Calculated properties

Within r2SCAN, neutral interstitial O in NbZrCN [#123] (32-site supercell) is found to have an average DOS within approximately ±0.4 eV of the Fermi level of 0.341 states/eV per atom.
Within PBEsol, Bi substituting for S (next to 3 Cd and 1 Hg) in Cd2Hg4S3Te3 [P3m1] (1 in 9) is found to have a lattice parameter a of 4.402 Å, a unit-cell edge length c of 21.60 Å, an average bond length at the dopant site (4 nearest neighbors) of 2.811 Å and a ΔV$_{atom}$/V$_{atom}$ of 2.004 %.
Within PBE, the (100) Al$_{2}$GaAs$_{3}$ surface [#44] (film thickness 8.1 Å) is found to have a surface energy γ of 0.65 J/m2.
Within revPBE+D3, Ga substituting for Mg (next to 1 Se and 3 Te) in Mg3SeTe2 [P63mc] (1 in 18) is found to have a computed max. energy gap near E$_{F}$ of 1.701 eV and a computed electronic gap between occupied and empty levels of 0.000 eV.
Within PBEsol, the (110) Heusler SnNi$_{2}$Mn surface (film thickness 4.2 Å) is found to have a magnetic moment of 1.12 μB/atom.
Within PET-OMat-S (machine-learned potential), the neutral Ta vacancy in Ru$_{3}$NbTa$_{2}$ [#123] (24-atom supercell, referenced to the pure elements) is found to have an energy of formation of 1.71 eV.
Within r²SCAN+D3(BJ), the (11-20) surface of ScY2AlO6 [P-6m2] (7.1 Å film) is found to have an electron affinity of 1.60 eV.
Within PBE0@PBE, the (001) rock salt AgCl surface (film thickness 21.8 Å) is found to have a computed minimum direct band gap of 4.645 eV. In experiments on bulk AgCl (Fm-3m), the smallest direct gap is 5.15 eV (single crystal, direct transition at zone centre).
Within PET-OMat-S (machine-learned potential), ordered Mg$_{1.5}$Cd$_{0.5}$NI [#35] is found to have a formation energy per atom of -0.53 eV atom⁻¹.
Within PW91, Sb substituting for Te in a sheet of MoTe2 (7.14% Sb) (remark: doubtful: the moment doesn't fit the electron count, so bands are partly filled on this k-mesh) is found to have a net spin magnetic moment per cell of 0.555 Bohr magnetons and a largest on-site spin moment of 0.076 Bohr magnetons.
Within PBE, the (11$\bar{2}$0) ZnSiN$_{2}$ surface [#156] (film thickness 7.7 Å) is found to have an electron affinity of 4.13 eV.
Within PBEsol, the (11$\bar{2}$0) SnPb surface [#166] (film thickness 8.5 Å) is found to have a surface energy γ of 0.42 J/m2.